- Si3C5 (P-43m), ε_biax = -0.75% in the (001) plane: Tersoff (force field) (remark: without LO-TO splitting) highest phonon wavenumber at q = 0 (without LO–TO splitting) 2488 cm^-1
- MgI2 (magnesium iodide) (R-3m), ε_biax = -1.5% in the (0001) plane: PBE+D3(BJ) (remark: without LO-TO splitting) highest phonon wavenumber at q = 0 (without LO–TO splitting) 277 cm^-1
- Cs2SrV4O12 (P4/mmm), pressurized to 1.5 GPa: DFT (PBEsol) (remark: without LO-TO splitting) highest phonon wavenumber at q = 0 (without LO–TO splitting) 1003 cm^-1
- AgCuS (silver copper sulfide) (Cmcm), ε_biax = -3.6% in the (010) plane: r2SCAN meta-GGA (remark: without LO-TO splitting) highest phonon wavenumber at q = 0 (without LO–TO splitting) 304 cm^-1
- W3Re (P4/mmm): DFT (PBEsol) (remark: without LO-TO splitting) highest phonon wavenumber at q = 0 (without LO–TO splitting) 219 cm^-1
- LaYAl2O6 (R32), +3.6% uniaxial strain along [11-20], other dimensions held: r2SCAN meta-GGA (remark: without LO-TO splitting) highest phonon wavenumber at q = 0 (without LO–TO splitting) 729 cm^-1
- Au2CuSn3 (P63/mcm): PET-MAD-S 1.6 (machine-learned potential) (remark: without LO-TO splitting) highest phonon wavenumber at q = 0 (without LO–TO splitting) 192 cm^-1
- LaLuAl2O6 (I-42m): DFT (PBE) (remark: without LO-TO splitting) highest phonon wavenumber at q = 0 (without LO–TO splitting) 742 cm^-1
- CsRbMnH6 (F-43m): DFT (PBE) (remark: without LO-TO splitting) highest phonon wavenumber at q = 0 (without LO–TO splitting) 1666 cm^-1
- Ga4Se3Te3 (Pm): PET-OMAD-S (machine-learned potential) (remark: without LO-TO splitting) highest phonon wavenumber at q = 0 (without LO–TO splitting) 274 cm^-1
- LiNd2AgBi4 (P-4m2): PET-OMat-S (machine-learned potential) (remark: without LO-TO splitting) highest phonon wavenumber at q = 0 (without LO–TO splitting) 312 cm^-1
- Li3NbS4 (P-43m), +2.25% biaxial strain in (001), no Poisson relaxation: DFT (PBEsol) (remark: without LO-TO splitting) highest phonon wavenumber at q = 0 (without LO–TO splitting) 479 cm^-1
- NbZr2O6 (P-3m1): DFT (PBE) (remark: without LO-TO splitting) highest phonon wavenumber at q = 0 (without LO–TO splitting) 552 cm^-1
- Mg2Cd4S3Te3 (P3m1): PET-OMat-S (machine-learned potential) (remark: without LO-TO splitting) highest phonon wavenumber at q = 0 (without LO–TO splitting) 293 cm^-1
- NbVSi2 (Immm): vdW-DF-cx (remark: without LO-TO splitting) highest phonon wavenumber at q = 0 (without LO–TO splitting) 414 cm^-1
- Na3NbSe4 (I-43m): r2SCAN meta-GGA (remark: without LO-TO splitting) highest phonon wavenumber at q = 0 (without LO–TO splitting) 301 cm^-1
- CsKCl2 (Cmcm): DFT (PBEsol) (remark: without LO-TO splitting) highest phonon wavenumber at q = 0 (without LO–TO splitting) 191 cm^-1
- AgLaO2 (R-3m): DFT-LDA (remark: without LO-TO splitting) highest phonon wavenumber at q = 0 (without LO–TO splitting) 400 cm^-1
- Ta6Co7 (R-3m): MACE-MPA-0 (machine-learned potential) (remark: without LO-TO splitting) highest phonon wavenumber at q = 0 (without LO–TO splitting) 283 cm^-1
- TiSiC2 (P63mc): SevenNet-l3i5+D3(BJ) (machine-learned potential) (remark: without LO-TO splitting) highest phonon wavenumber at q = 0 (without LO–TO splitting) 772 cm^-1
- TaSbS5 (I4mm): MACE-MPA-0 (machine-learned potential) (remark: without LO-TO splitting) highest phonon wavenumber at q = 0 (without LO–TO splitting) 443 cm^-1
- rock-salt hafnium monocarbide (Fm-3m), under uniaxial strain of -3% in the [001] direction, other dimensions fixed: DFT (PBE) (remark: without LO-TO splitting) highest phonon wavenumber at q = 0 (without LO–TO splitting) 530 cm^-1
- fluorite-type SnO2 (Fm-3m): PET-MAD-S 1.6 (machine-learned potential) (remark: without LO-TO splitting) highest phonon wavenumber at q = 0 (without LO–TO splitting) 546 cm^-1; vs experiment: SnO2 (rutile, P42/mnm): highest zone-centre phonon = 776 cm⁻¹ (B2g Raman)
- CsBa2PI2 (P-6m2), +1.12% shear deformation between [0001] and [11-20]: PBE+D3 (remark: without LO-TO splitting) highest phonon wavenumber at q = 0 (without LO–TO splitting) 217 cm^-1